DFT results

RPBE-D3//r2SCAN+rVV10 gives HF adsorbed on fluorinated rutile SnO2(110), with 4.7 terminal F and 4.7 bridging F per nm² (coverage 0.78 per nm², intact) (remark: not checked against measurements; depends on the slab's thickness) an adsorption energy (negative if bound) of -0.25 eV.

r2SCAN+rVV10//rev-vdW-DF2 gives Co(acac)2 adsorbed on Co/Si-terminated CoSi2(110) (acac: acetylacetonate) (remark: the same calculation in rev-vdW-DF2 missed its lab check; may be bound too weakly, as this method favours another spin) an adsorption energy (negative if bound) of -3.24 eV and a formation energy (against Co(s), CH4(g), H2O(g) and H2(g)) of 9.14 eV.

rev-vdW-DF2 gives Ru(EtCp)2 adsorbed on bare β-Mo2N(001) (coverage 0.69 per nm², intact) (remark: the same calculation in r2SCAN+rVV10 missed its lab check; partly dissociated, with a bond stretched by over 18%; the surface is metastable, as it has a lower form) an adsorption energy (negative if bound) of -2.10 eV.

rev-vdW-DF2//r2SCAN+rVV10 gives HfCl$_{4}$ adsorbed on bare tetragonal SrTiO$_{3}$(001) with TiO$_{2}$ termination (coverage 0.83 × 10¹⁴ cm⁻², molecular state) (remark: not checked against measurements; the real surface's reconstruction is left out) an adsorption energy (negative if bound) of -4.65 eV.

r2SCAN+rVV10 predicts that CF$_{4}$ on the siloxane-terminated α-quartz SiO$_{2}$(0001) surface (coverage 0.70 × 10¹⁴ cm⁻², molecular state) (remark: not checked against measurements) has an adsorption energy (negative if bound) of -0.21 eV.

RPBE-D3//r2SCAN+rVV10 predicts that Ti(OiPr)4 adsorbed on amorphous Al2O3 with 7.2 OH per nm² (coverage 0.45 × 10¹⁴ cm⁻², molecular state) (remark: not checked against measurements; one small patch, and a learned potential made the glass; the surface is metastable, as it has a lower form; a bond of the surface opens) has an adsorption energy (negative if bound) of -1.74 eV.

HSE06-D3//r2SCAN+rVV10 gives adsorbed BF$_{3}$ on clean Cu$_{2}$O(111) (coverage 0.81 × 10¹⁴ cm⁻², molecular state) (remark: not checked against measurements) an adsorption energy (negative if bound) of -1.42 eV.

HSE06-D3//r2SCAN+rVV10 gives adsorbed MoO$_{2}$Cl$_{2}$ on a bare monoclinic HfO$_{2}$ (001) surface (coverage 0.95 × 10¹⁴ cm⁻², molecular state) (remark: not checked against measurements; partly dissociated, with a bond stretched by over 18%; the surface is metastable, as it has a lower form; at best metastable, as a reacted form is lower in r2SCAN+rVV10; a bond of the surface opens) an adsorption energy (negative if bound) of -4.04 eV.